Compound  Space group  Functional  Result
MgNiFeO(PO4)2  Pnma, No. 62  r²SCAN+U  Ni 3d orbital occupancy per atom 8.1; nickel 3d band centre (filled states only, valence band top at zero) -3.14 eV; Fe 3d orbital occupancy per atom 5.6; iron 3d band centre (filled states only, valence band top at zero) -5.82 eV; P 3p orbital occupancy per atom 1.0; phosphorus 3p band centre (filled states only, valence band top at zero) -5.55 eV
barium cobalt carbide Ba3CoC4  C2/m, No. 12  r²SCAN  Ba 5p orbital occupancy per atom 6.0; barycentre of the filled part of the Ba 5p band referenced to the Fermi energy -14.06 eV; Co 3d orbital occupancy per atom 7.9; barycentre of the filled part of the Co 3d band referenced to the Fermi energy -1.76 eV; C 2p orbital occupancy per atom 3.5; barycentre of the filled part of the C 2p band referenced to the Fermi energy -4.54 eV
AuC3NH5Cl  P2_1/m, No. 11  r²SCAN+rVV10  N 2p orbital occupancy per atom 3.2; nitrogen 2p band centre (filled states only, valence band top at zero) -5.01 eV; H 1s orbital occupancy per atom 0.7; hydrogen 1s band centre (filled states only, valence band top at zero) -5.42 eV; Au 5d orbital occupancy per atom 9.5; gold 5d band centre (filled states only, valence band top at zero) -2.38 eV
SrCeI4  C2/c  r²SCAN+U  Ce 5d orbital occupancy per atom 1.8; Ce 4f orbital occupancy per atom 1.4; barycentre of the filled part of the Ce 4f band referenced to the Fermi energy -1.02 eV; I 5p orbital occupancy per atom 5.5; barycentre of the filled part of the I 5p band referenced to the Fermi energy -4.66 eV
C16H17BrClNO2  P-1, No. 2  r²SCAN+rVV10  N 2p orbital occupancy per atom 3.2; nitrogen 2p band centre (filled states only, valence band top at zero) -4.40 eV; Br 4p orbital occupancy per atom 5.0; bromine 4p band centre (filled states only, valence band top at zero) -2.12 eV; Cl 3p orbital occupancy per atom 5.1; chlorine 3p band centre (filled states only, valence band top at zero) -2.28 eV
nickel gallium molybdenum oxide NiGa2MoO6  C2/c, No. 15  r²SCAN+U  Mo 4d orbital occupancy per atom 3.7; molybdenum 4d band centre (filled states only, valence band top at zero) -3.52 eV; O 2p orbital occupancy per atom 5.0; oxygen 2p band centre (filled states only, valence band top at zero) -3.77 eV
TlHIF7  P-1  r²SCAN  Tl 6s orbital occupancy per atom 2.0; thallium 6s band centre (filled states only, valence band top at zero) -1.21 eV; Tl 6p orbital occupancy per atom 0.3; thallium 6p band centre (filled states only, valence band top at zero) -3.00 eV; H 1s orbital occupancy per atom 0.3; hydrogen 1s band centre (filled states only, valence band top at zero) -6.02 eV
lanthanum uranium plutonium oxide LaUPu2O8  Pmmm, No. 47  r²SCAN+U  La 5d orbital occupancy per atom 1.1; lanthanum 5d band centre (filled states only, valence band top at zero) -3.65 eV; La 4f orbital occupancy per atom 0.2; lanthanum 4f band centre (filled states only, valence band top at zero) -2.45 eV; U 6d orbital occupancy per atom 1.5; uranium 6d band centre (filled states only, valence band top at zero) -4.53 eV
cesium thallium cerium telluride Cs3TlCe2Te6  C2/m, No. 12  r²SCAN+rVV10  Ce 4f orbital occupancy per atom 1.1; cerium 4f band centre (filled states only, valence band top at zero) -0.71 eV; Te 5s orbital occupancy per atom 1.7; tellurium 5s band centre (filled states only, valence band top at zero) -10.00 eV; Te 5p orbital occupancy per atom 4.6; tellurium 5p band centre (filled states only, valence band top at zero) -1.41 eV
KBa4Np3O12  R-3  r²SCAN+U  Np 5f orbital occupancy per atom 3.7; neptunium 5f band centre (filled states only, valence band top at zero) -1.77 eV; O 2p orbital occupancy per atom 4.8; oxygen 2p band centre (filled states only, valence band top at zero) -3.19 eV
Ti4VGa5  P4/mmm  r²SCAN  Ga 4p orbital occupancy per atom 2.4; barycentre of the filled part of the Ga 4p band referenced to the Fermi energy -3.38 eV
lithium aluminum chloride Li5AlCl8  Cmmm, No. 65  r²SCAN  Al 3p orbital occupancy per atom 1.6; Cl 3p orbital occupancy per atom 5.6; chlorine 3p band centre (filled states only, valence band top at zero) -1.40 eV